With r2SCAN+rVV10 with HSE06 band edges, we obtain for the WSi2(001)/BaTe(100) interface (remark: this method failed a lab check: a barrier's change between two metals on one substrate) an electron barrier of 0.77 eV and a hole barrier of 1.27 eV.
With r2SCAN with HSE06 band edges, we obtain for ZrAl3 on diamond(001) (remark: this method failed its lab check) an electron barrier of 4.19 eV and a hole barrier of 1.10 eV.
Calculations on P in place of Si at the interface of Ti3SiC2(0001) on 4H-SiC(0001) (3.05×10¹⁴ per cm²) with r2SCAN (remark: the cell has a built-in field; an idealized interface; this method failed its lab check on Si and Ge) yield an electron barrier of 0.43 eV and a hole barrier of 2.17 eV.
With HSE06, we obtain for Mo in place of Ni at the interface of NiSi0.5Ge0.5(10-1) on Si0.5Ge0.5(111) (1.88×10¹⁴ per cm²) (remark: an idealized interface; the same calculation in r2SCAN failed its lab check) an electron barrier of 0.66 eV and a hole barrier of 0.26 eV.
With r2SCAN with HSE06 band edges, we obtain for the Be4B/c-BN(110) metal-semiconductor junction (remark: this method failed its lab check) an electron barrier of 2.39 eV and a hole barrier of 3.39 eV.
With r2SCAN+rVV10 with HSE06 band edges, we obtain for ZnGa2O4(001) (spinel type) covered by Pd(001) an electron barrier of 1.80 eV.
With r2SCAN+rVV10 with HSE06 band edges, we obtain for P63/mmc Be(0001) on Pmc21 ScAlN2(010) [wurtzite (10-10)] (remark: this method failed a lab check: a barrier's change between two metals on one substrate) an electron barrier of 2.22 eV and a hole barrier of 1.99 eV.
Calculations on the Ni3Sn4(001)/rhombohedral CuAlO2(01-12) interface with r2SCAN+rVV10 with HSE06 band edges (remark: this method failed a lab check: a barrier's change between two metals on one substrate) yield an electron barrier of 1.21 eV and a hole barrier of 2.29 eV.
With r2SCAN+rVV10 with HSE06 band edges, we obtain for the In(001)/Cu2CdSiSe4(010) interface (remark: this method failed a lab check: a barrier's change between two metals on one substrate) an electron barrier of 0.32 eV and a hole barrier of 1.25 eV.
Calculations on the Ca(111)/LiRhO2(0001) interface with r2SCAN+rVV10 with HSE06 band edges (remark: this method failed a lab check: a barrier's change between two metals on one substrate) yield an electron barrier of 0.99 eV and a hole barrier of 2.39 eV.
Calculations on amorphous Al2O3 on GaP with r2SCAN with hybrid band edges (remark: a learned potential made the glass; this method failed its lab check) yield an electron barrier of 1.898 eV and a hole barrier of 3.115 eV.
Calculations on interfacial H interstitial, NiSi2(001) on Si(001) (1.69·10¹⁴ at./cm²) with HSE06 (remark: another sort of site lies lower; an idealized interface; the same calculation in r2SCAN failed its lab check) yield an electron barrier of 0.25 eV and a hole barrier of 0.90 eV.
With r2SCAN+rVV10 with HSE06 band edges, we obtain for Pm-3m MgAu(111) on Cmcm La3TaO7(110) (remark: this method failed a lab check: a barrier's change between two metals on one substrate) an electron barrier of 1.36 eV and a hole barrier of 3.57 eV.
With HSE06, we obtain for CoSi2(001) contact on Si0.5Ge0.5(001) with Sn at the Ge or Si site of the interface (1.62·10¹⁴ at./cm²) (remark: an idealized interface; the same calculation in r2SCAN failed its lab check) an electron barrier of 0.59 eV and a hole barrier of 0.34 eV.
Calculations on the Mo3Ga(100)/BaHCl(001) interface with r2SCAN+rVV10 with HSE06 band edges (remark: this method failed a lab check: a barrier's change between two metals on one substrate) yield an electron barrier of 1.58 eV and a hole barrier of 2.86 eV.
Calculations on the TaV2/6H-SiC(0001) metal-semiconductor junction with r2SCAN with HSE06 band edges (remark: this method failed its lab check) yield an electron barrier of 1.14 eV and a hole barrier of 1.77 eV.
With r2SCAN with hybrid band edges, we obtain for Hf0.9Ca0.1O1.9 on an InAlAs2 substrate (remark: a learned potential made the glass; this method failed its lab check) an electron barrier of 2.004 eV and a hole barrier of 2.871 eV.
Calculations on Sn(100) on Nb2O5(110) (B-type pentoxide structure) with r2SCAN+rVV10 with HSE06 band edges yield an electron barrier of 1.00 eV.
Calculations on the YTe/Si(100) metal-semiconductor junction with r2SCAN with HSE06 band edges (remark: this method failed its lab check) yield an electron barrier of 0.22 eV and a hole barrier of 0.90 eV.
Calculations on HfO1.71N0.19 on a 4H-SiC substrate with r2SCAN with hybrid band edges (remark: a learned potential made the glass; this method failed a lab check: barrier for electrons) yield an electron barrier of 0.668 eV.
With r2SCAN+rVV10 with HSE06 band edges, we obtain for single-layer HfS2 contacted by CuZn(110) (remark: this method failed a lab check: a barrier's change between two contacts, against spectra) an electron barrier of 0.307 eV and a hole barrier of 1.746 eV.
Calculations on the ScAl3(111)/Ba2HfS4(001) interface with r2SCAN+rVV10 with HSE06 band edges (remark: this method failed a lab check: a barrier's change between two metals on one substrate) yield an electron barrier of -0.57 eV and a hole barrier of 2.19 eV.
With r2SCAN with HSE06 band edges, we obtain for the RhPb/GaN(0001) metal-semiconductor junction (remark: this method failed its lab check) an electron barrier of 0.56 eV and a hole barrier of 2.59 eV.
With r2SCAN with HSE06 band edges, we obtain for the ScGa3/GaN(10-10) metal-semiconductor junction (remark: this method failed its lab check) an electron barrier of 0.66 eV and a hole barrier of 2.49 eV.